## tetragonal lanthanum copper oxysulfide (LaCuOS) in P4/nmm, +0.5% biaxial strain in the (110) plane
PET-OMat-S (machine-learned potential) results
energy relative to the unstrained structure: 0.337 meV per atom
mean in-plane stress (negative in compression): 0.634 GPa

## tetragonal barium aluminum tantalate (Ba2AlTaO6) in P4/mmm, -1% biaxial strain in the (001) plane
MACE-MPA-0 (machine-learned potential) results
energy relative to the unstrained structure: 2.371 meV per atom
mean in-plane stress (negative in compression): -2.879 GPa

## monoclinic CSi2 in C2/m, -1.6% biaxial strain in the (100) plane
CHGNet 0.3.0 (machine-learned potential) results
energy relative to the unstrained structure: 3.990 meV per atom
mean in-plane stress (negative in compression): -2.942 GPa

## orthorhombic manganese cobalt fluoride (MnCoF4) in Cmm2, +1.6% uniaxial strain along [010], other dimensions held
MACE-MPA-0 (machine-learned potential) results
energy relative to the unstrained structure: 1.558 meV per atom
longitudinal stress in uniaxial tension (+) or compression (−): 2.310 GPa

## trigonal barium magnesium phosphide (BaMg2P2) in P-3m1, +2.25% biaxial strain in the (0001) plane
PET-OMat-S+D3(BJ) (machine-learned potential) results
energy relative to the unstrained structure: 8.591 meV per atom
mean in-plane stress (negative in compression): 2.390 GPa

## HfNbO4 in P-4m2, +1% uniaxial strain along [001]
PET-OMat-S (machine-learned potential) results
energy relative to the unstrained structure: 0.759 meV per atom
longitudinal stress in uniaxial tension (+) or compression (−): 2.163 GPa

## trigonal PtS3SeSn in P3m1, -1.6% biaxial strain in the (0001) plane
PBE+D3(BJ) results
energy relative to the unstrained structure: 6.213 meV per atom
mean in-plane stress (negative in compression): -2.973 GPa

## tetragonal Ba2ClF2I in P4mm, +0.5% uniaxial strain along [110]
GGA-PBEsol results
energy relative to the unstrained structure: 0.098 meV per atom
longitudinal stress in uniaxial tension (+) or compression (−): 0.222 GPa

## 2H delafossite silver aluminum oxide, +0.5% biaxial strain in the (0001) plane
PBE+D3(BJ) results
energy relative to the unstrained structure: 0.620 meV per atom
mean in-plane stress (negative in compression): 1.817 GPa

## trigonal ordered Mg0.5Zn0.5O in P3m1, -1.5% biaxial strain in the (0001) plane
rigid-ion Morse (force field) results
energy relative to the unstrained structure: 2.760 meV per atom
mean in-plane stress (negative in compression): -2.591 GPa

## PbSb2O6 in P-31m, +1% biaxial strain in the (11-20) plane
PET-MAD-S 1.6 (machine-learned potential) results
energy relative to the unstrained structure: 1.481 meV per atom
mean in-plane stress (negative in compression): 1.568 GPa

## orthorhombic TaMo intermetallic in Cmmm, +0.75% biaxial strain in the (100) plane
EAM (force field) results
energy relative to the unstrained structure: 1.911 meV per atom
mean in-plane stress (negative in compression): 2.449 GPa